At the r2SCAN meta-GGA level, a neutral copper vacancy defect (Vac<sub>Cu</sub>) in Au<sub>3</sub>CuY<sub>3</sub>CaSi<sub>4</sub> [Cmcm] (Cu-rich growth conditions) shows a formation enthalpy of 0.9 eV. According to r2SCAN meta-GGA, a neutral oxygen vacancy defect (Vac<sub>O</sub>) in LaSiAsO<sub>6</sub> [P312] (O-rich growth conditions) has a formation enthalpy of 4.2 eV. According to r2SCAN meta-GGA, a neutral Se vacancy in K2Pd3Se4 [Fmmm] (Se-rich) has a formation enthalpy of 2.1 eV. According to r2SCAN meta-GGA, a neutral oxygen vacancy defect (Vac<sub>O</sub>) in Nb<sub>3</sub>BiNa<sub>9</sub>K<sub>3</sub>O<sub>16</sub> [R3m] (O-rich growth conditions) has a formation enthalpy of 2.4 eV. At the r2SCAN meta-GGA level, a neutral lead vacancy defect (Vac<sub>Pb</sub>) in Pb<sub>4</sub>Au<sub>3</sub>NiY<sub>4</sub> [P-43m] (Pb-rich growth conditions) shows a formation enthalpy of 2.8 eV. At the r2SCAN meta-GGA level, a neutral sulfur vacancy defect (Vac<sub>S</sub>) in Ca<sub>3</sub>Ge<sub>2</sub>S<sub>2</sub> [R-3m] (S-rich growth conditions) shows a formation enthalpy of 5.3 eV. At the r2SCAN meta-GGA level, a neutral O vacancy in SrMnO3 [Pm-3m] (O-rich) shows a formation enthalpy of 2.5 eV. At the r2SCAN meta-GGA level, a neutral selenium vacancy defect (Vac<sub>Se</sub>) in Pd<sub>6</sub>YKSe<sub>8</sub> [Pm-3] (Se-rich growth conditions) shows a formation enthalpy of 2.3 eV.